Al4Sb3P (space group P-43m, cubic) was studied in DFT-PBEsol, where its cell parameter a equals 5.989 angstrom.
Aluminum at the germanium position in Zr5SnGe2 (space group Fmmm, orthorhombic) (substituted fraction x = 1/8) was studied in DFT-r2SCAN, where its electronic density of states near the Fermi level (within about 0.4 eV) equals 0.908 states/eV per atom.
SnPbGe3Si (space group Cm, monoclinic) was studied in SevenNet-l3i5 (machine-learned potential), where its polycrystalline transverse sound velocity equals 1.796 km s⁻¹ and its Debye temperature from elastic wave velocities equals 198.4 K.
The (110) surface of AgAsO3 (space group C2/m) (4.1 Å film) was studied in DFT-HSE06, where its calculated minimum direct band gap equals 3.173 eV.
Within DFT-r2SCAN, the (001) surface of CsI2Br (space group Pnma) (14.5 Å film) is found to have a surface energy per unit area of 0.11 J m-2.
Within HISS, Ag3SbO4 (space group P4_122, tetragonal) is found to have a directional harmonic mean hole mass ⟨1/mh*⟩⁻¹ of 1.945 m0.
Within DSH, boron at the aluminum position in In3Ga3Al2N8 (space group C222, orthorhombic) (doped with 12.5% boron) is found to have a calculated max. energy gap near EF of 2.620 eV and a calculated gap between the highest occupied and lowest unoccupied levels of 2.620 eV.
A (110) slab of V3CoNi2 (space group P4/mmm, tetragonal) (3.5 Å slab) was studied in PET-OMat-S (machine-learned potential), where its surface energy per unit area equals 2.66 J m-2.